At the r2SCAN+D4 level, Nd2HPO2 (space group Cmcm) shows a volume per atom of 16.4 A^3/atom.
At the r²SCAN level, ScNb₃N₃ (space group Pm3̄m) shows a formation energy from the elements of -1.41 eV atom⁻¹.
At the r²SCAN level, TaCu3 (space group P4/mmm) shows a ρ of 11.69 g/cc, a signed distance to the hull of all other phases (positive above) of 56 meV atom⁻¹, a cohesive energy of 4.86 eV atom⁻¹ and a density of states at the Fermi level of 0.46 per eV per atom.
According to r2SCAN+rVV10, HgZnSn₂P₄ (space group I4̄2m) has a total magnetic moment per atom of 0.00 μ_B/atom.
According to r2SCAN+rVV10, LuSc₅Au₆Sb₈ (space group I4̄) (temperature: 300) has a lattice thermal conductivity along [001] at 300 K obtained by solving the BTE with r2SCAN force constants of 1.08 W/(m K).
At the r2SCAN+rVV10 level, LiSrB₂ (space group I4/mmm) shows a total magnetic moment per atom of 0.00 μ_B/atom.
At the r²SCAN level, Mg₂AlSiB₄ (space group P6̄m2) shows a total magnetic moment per atom of 0.00 μ_B/atom.
At the r2SCAN+U+rVV10 level, VF2 (space group Pmmn) shows a ρ of 4.11 g/cc and a signed distance to the hull of all other phases (positive above) of 178 meV atom⁻¹. Experimentally, VF2 (tetragonal, P42/mnm) has a density of 3960 kg/m³, or 3.96 g/cm³.
At the r²SCAN level, NaCuSi₆As₆ (space group P2/m) shows a ρ of 3.40 g/cc, a signed distance to the hull of all other phases (positive above) of 62 meV atom⁻¹ and a cohesive energy of 3.72 eV atom⁻¹.
At the r²SCAN level, AgGaSiS₄ (space group I4̄) shows a ρ of 3.58 g/cc, a signed distance to the hull of all other phases (positive above) of 0 meV atom⁻¹ and a cohesive energy of 3.86 eV atom⁻¹.
According to r2SCAN+rVV10, Ag₃Al₅Se₉ (space group P2₁/c) has a G of 18 GPa and an E-modulus of 47 GPa.
According to HSE, TlCuTiS₃ (space group Cmcm) has a calculated electronic band gap of 0.55 eV.
At the r2SCAN, of the electrons alone, at long wavelengths level, La4MgAl2SiO12 (space group R-3) shows an optical birefringence of 0.019 and a refractive index of 2.096.
At the r²SCAN level, Li2CuVSe2S2 (space group Cmm2) shows a G of 9 GPa and an E-modulus of 22 GPa.
At the DD-r2SCANH with spin-orbit coupling level, Mg2GeSe4 (space group I-42m) shows a difference between the lowest direct and fundamental band gaps (E_dir − E_g) in DD-r2SCANH of 0.25 eV.
According to r²SCAN, the (112̄4) face of NiAs-type MgTe has a valence band maximum below the vacuum level of 5.28 eV.